Compound	Space group	Case	Theory	Remark	Result
YAlO₃	Pbcm	(010)-oriented surface, against: GaAs	r2SCAN	about 0.7 eV less on a face of like energy	ionization potential (semilocal DFT) 7.14 eV; semilocal EA 1.22 eV
Ti₃CN	P3₁12	-	r2SCAN	-	area-averaged γ of the equilibrium crystal shape (ECS) 2.03 J/m2; equilibrium morphology flatness 1; ΔEf (5 nm particle) -1.102 eV/atom
Ca₇BeMn₈Te₈O₄₈	P1	(111)-oriented surface	r2SCAN+U	may be polar	γ_surf 1.16 J/m2
AcScS3	Pnma	(121) surface	r2SCAN+rVV10	-	γ_surf 0.89 J/m2